DFT results

| formula | symmetry | system | method | remark | overall reaction energy per atom removed [eV] |
|---|---|---|---|---|---|
| InF₃ surface with (01-12) orientation | - | reaction In* + 3 F* + pyridine(g) → In vacancy + InF3(py)(g) (py = pyridine) at a top In atom (originally bonded to 6 F), 1.17 nm² cell | r2SCAN+rVV10 | not checked against measurements | 3.39 |
| LaF3(0001) | - | reaction La* + 3 F* + 3 CH4(g) → La vacancy + La(CH3)3(g) + 3 HF(g) at a top La atom (originally bonded to 9 F), 1.33 nm² cell | RPBE//r2SCAN+rVV10 | r2SCAN+rVV10 missed its lab check on which materials etch | 11.42 |
| pristine Cu₂O(111) surface | - | reaction Cu* + HCOOH(g) → Cu vacancy holding 1 H + Cu(HCOO)(g) at a top Cu atom (originally bonded to 1 O), 1.24 nm² cell | rev-vdW-DF2//r2SCAN+rVV10 | r2SCAN+rVV10 missed its lab check on which materials etch; its electronic state is in doubt | 2.06 |
| HfF4(100) | - | reaction Hf* + 4 F* + Zn(C2H5)2(g) → Hf vacancy + HfF3(C2H5)(g) + ZnF(C2H5)(g) at a top Hf atom (originally bonded to 6 F), 1.52 nm² cell | r2SCAN+rVV10 | this method missed its lab check on which materials etch | 4.68 |
| solid LaCl₃ | P63/m | etch reaction LaCl3(s) + CH4(g) → LaCl2(CH3)(g) + HCl(g) | r2SCAN+rVV10 | - | 6.25 |
| fluorinated α-Al₂O₃ (0001) surface with an F coverage of 15.3 nm⁻² | - | reaction Al* + 3 F* + 3 Ga(NMe2)3(g) → Al vacancy + Al(NMe2)3(g) + 3 GaF(NMe2)2(g) at a top Al atom (originally bonded to 3 O and 3 F), 1.37 nm² cell | HSE06-D3(BJ)//r2SCAN+rVV10 | r2SCAN+rVV10 missed its lab check on which materials etch; the last uptake includes an O atom's return to its site | 5.53 |
| fluorinated β-Ga2O3(010), with 11.6 F per nm² | - | reaction Ga* + 3 F* + SiBr4(g) → Ga vacancy + GaF2Br(g) + SiFBr3(g) at a top Ga atom (originally bonded to 3 F and 2 O), 1.37 nm² cell | rev-vdW-DF2//r2SCAN+rVV10 | r2SCAN+rVV10 missed its lab check on which materials etch; the surface is metastable, as it has a lower form | 2.95 |
| Cl-covered monoclinic HfO₂(-111), 9.2 Cl atoms/nm² | - | reaction Hf* + 4 Cl* + 2 pyridine(g) → Hf vacancy + HfCl4(py)2(g) (py = pyridine) at a top Hf atom (originally bonded to 4 O and 3 Cl), 1.31 nm² cell | r2SCAN+rVV10 | not checked against measurements; includes the strain of a crowded layer; may include a rearrangement of the surface | -0.63 |
| HfF₄(100) surface with one added formula unit of HfF₄ | - | reaction Hf* + 4 F* + 3 HCl(g) → HfFCl3(g) + 3 HF(g) at the added Hf atom (originally bonded to 6 F), 1.52 nm² cell | HSE06-D3(BJ)//r2SCAN+rVV10 | r2SCAN+rVV10 missed its lab check on which materials etch | 2.06 |
| solid ZnO | P63mc | etch reaction ZnO(s) + 2 Hacnac(g) → Zn(acnac)2(g) + H2O(g) (acnac = 4-iminopent-2-en-2-olate) | HSE06-D3(BJ)//r2SCAN+rVV10 | only r2SCAN+rVV10 has a lab check's verdict | 0.48 |
| NiCl₂ surface with (10-14) orientation | - | reaction Ni* + 2 Cl* + CH3CN(g) → Ni vacancy + NiCl2(CH3CN)(g) at a top Ni atom (originally bonded to 5 Cl), 1.44 nm² cell | ωB97M-V//r2SCAN+rVV10 | not checked against measurements | 2.55 |
| clean (111) surface of bixbyite In₂O₃ | - | reaction In* + 3 CH3SH(g) → In vacancy holding 3 H + In(SCH3)3(g) at a top In atom (originally bonded to 5 O), 1.78 nm² cell | HSE06-D3(BJ)//r2SCAN+rVV10 | r2SCAN+rVV10 missed its lab check on which materials etch | -0.66 |
| SrF₂ surface with (111) orientation | - | reaction Sr* + 2 F* + Zn(C2H5)2(g) → Sr vacancy + SrF(C2H5)(g) + ZnF(C2H5)(g) at a top Sr atom (originally bonded to 7 F), 1.29 nm² cell | HSE06-D3(BJ)//r2SCAN+rVV10 | r2SCAN+rVV10 missed its lab check on which materials etch | 8.25 |
| ScF3(100) at its fivefold site | - | reaction Sc* + 3 F* + TMEDA(g) → Sc vacancy + ScF3(TMEDA)(g) (TMEDA = tetramethylethylenediamine) at a top Sc atom (originally bonded to 5 F), 1.62 nm² cell | RPBE//r2SCAN+rVV10 | not checked against measurements; the vacancy's form may be peculiar to r2SCAN+rVV10 | 3.14 |
| solid La₂O₃ | P-3m1 | etch reaction 1/2 La2O3(s) + 3 HCl(g) + PEt3(g) → LaCl3(PEt3)(g) + 1.5 H2O(g) | rev-vdW-DF2//r2SCAN+rVV10 | only r2SCAN+rVV10 has a lab check's verdict | -0.75 |
| ZnF2(110) | - | reaction Zn* + 2 F* + SiBr4(g) → Zn vacancy + ZnFBr(g) + SiFBr3(g) at a top Zn atom (originally bonded to 5 F), 1.65 nm² cell | RPBE//r2SCAN+rVV10 | r2SCAN+rVV10 missed its lab check on which materials etch | 0.57 |
| AlOF (amorphous) | - | reaction Al* + 3 F* + SiH4(g) → Al vacancy + AlHF2(g) + SiH3F(g) at a top Al atom (originally bonded to 4 F and 2 O), in a rebuilt form of the surface, 1.39 nm² cell | RPBE//r2SCAN+rVV10 | r2SCAN+rVV10 missed its lab check on which materials etch; one site of one small amorphous model | 3.50 |
| AlF₃ (amorphous) | - | reaction Al* + 3 F* + 2 SiI4(g) → Al vacancy + AlFI2(g) + 2 SiFI3(g) at a top Al atom (originally bonded to 5 F), 1.39 nm² cell | rev-vdW-DF2//r2SCAN+rVV10 | r2SCAN+rVV10 missed its lab check on which materials etch; one site of one small amorphous model | 3.37 |
| fluorine-terminated bixbyite-type Y₂O₃(111) with a F surface density of 3.1 nm⁻² | - | reaction Y* + 3 F* + CH4(g) → Y vacancy + YF2(CH3)(g) + HF(g) at a top Y atom (originally bonded to 3 O and 3 F), 1.94 nm² cell | r2SCAN+rVV10 | this method missed its lab check on which materials etch | 11.47 |
| pristine MgO(100) surface | - | reaction Mg* + 2 HCl(g) + TMEDA(g) → Mg vacancy holding 2 H + MgCl2(TMEDA)(g) (TMEDA = tetramethylethylenediamine) at a top Mg atom (originally bonded to 5 O), 1.41 nm² cell | rev-vdW-DF2//r2SCAN+rVV10 | not checked against measurements | -1.14 |
| fluorinated monoclinic ZrO2(-111), with 18.0 F per nm² | - | reaction Zr* + 4 F* + 3 Sn(acac)2(g) → Zr vacancy + ZrF(acac)3(g) + 3 SnF(acac)(g) at a top Zr atom (originally bonded to already come out onto the surface, 6.4 Å from its site, and has 6 F), in a rebuilt form of the surface, 1.33 nm² cell | RPBE//r2SCAN+rVV10 | r2SCAN+rVV10 missed its lab check on which materials etch; the surface has many rebuilt forms, and lower ones may exist; the surface is metastable, as it has a lower form | 0.26 |
| Co(0001) with an adatom | - | reaction Co* + Hacac(g) → Co(acac)(g) + 0.5 H2(g) at the added Co atom (originally bonded to 3 Co), 1.31 nm² cell | RPBE//r2SCAN+rVV10 | not checked against measurements | 1.82 |
| (111) surface of copper with one adatom | - | reaction Cu* + 2 HCl(g) + 2 pyridine(g) → CuCl2(py)2(g) + H2(g) (py = pyridine) at the added Cu atom (originally bonded to 3 Cu), 1.37 nm² cell | RPBE//r2SCAN+rVV10 | not checked against measurements | -0.95 |
| HfOF₂ (amorphous) | - | reaction Hf* + 4 F* + Hhfac(g) → Hf vacancy + HfF3(hfac)(g) + HF(g) at a top Hf atom (originally bonded to 6 F), 1.39 nm² cell | r2SCAN+rVV10 | this method missed its lab check on which materials etch; one site of one small amorphous model | 2.82 |
| CaF₂ surface with (111) orientation | - | reaction Ca* + 2 F* + 2 NH3(g) → Ca vacancy + CaF2(NH3)2(g) at a top Ca atom (originally bonded to 7 F), 1.52 nm² cell | RPBE//r2SCAN+rVV10 | not checked against measurements | 3.30 |
| MgF2(110) | - | reaction Mg* + 2 F* + DME(g) → Mg vacancy + MgF2(DME)(g) (DME = 1,2-dimethoxyethane) at a top Mg atom (originally bonded to 5 F), 1.58 nm² cell | HSE06-D3(BJ)//r2SCAN+rVV10 | not checked against measurements | 4.26 |
| YF3(010) | - | reaction Y* + 3 F* + Si(CH3)3(OCH3)(g) → Y vacancy + YF2(OCH3)(g) + SiF(CH3)3(g) at a top Y atom (originally bonded to 8 F), 1.66 nm² cell | r2SCAN+rVV10 | this method missed its lab check on which materials etch | 6.58 |
| BaF₂ surface with (111) orientation | - | reaction Ba* + 2 F* + Sn(acac)2(g) → Ba vacancy + BaF(acac)(g) + SnF(acac)(g) at a top Ba atom (originally bonded to 7 F), 1.48 nm² cell | RPBE//r2SCAN+rVV10 | r2SCAN+rVV10 missed its lab check on which materials etch | 3.59 |
| F-terminated m-ZrO₂(-111) (18.0 F nm⁻²) | - | reaction Zr* + 4 F* + SiH4(g) → Zr vacancy + ZrHF3(g) + SiH3F(g) at a top Zr atom (originally bonded to already come out onto the surface, 6.4 Å from its site, and has 6 F), in a rebuilt form of the surface, 1.33 nm² cell | HSE06-D3(BJ)//r2SCAN+rVV10 | r2SCAN+rVV10 missed its lab check on which materials etch; the surface has many rebuilt forms, and lower ones may exist; the surface is metastable, as it has a lower form | 3.52 |
| fluorinated rutile SnO₂(110) (9.3 F/nm²) | - | reaction Sn* + 4 F* + 4 Al(CH3)3(g) → Sn vacancy + Sn(CH3)4(g) + 4 AlF(CH3)2(g) at a top Sn atom (originally bonded to 5 O and 1 F), 1.29 nm² cell | r2SCAN+rVV10 | this method missed its lab check on which materials etch; sensitive to the slab's thickness; the last uptake includes an O atom's return to its site | 0.62 |
| β-phase ZrF₄(100) | - | reaction Zr* + 4 F* + HCl(g) → Zr vacancy + ZrF3Cl(g) + HF(g) at a top Zr atom (originally bonded to 6 F), 1.54 nm² cell | r2SCAN+rVV10 | this method missed its lab check on which materials etch | 3.64 |
| CdF₂ surface with (111) orientation | - | reaction Cd* + 2 F* + CH4(g) → Cd vacancy + CdF(CH3)(g) + HF(g) at a top Cd atom (originally bonded to 7 F), 1.50 nm² cell | RPBE//r2SCAN+rVV10 | r2SCAN+rVV10 missed its lab check on which materials etch | 2.86 |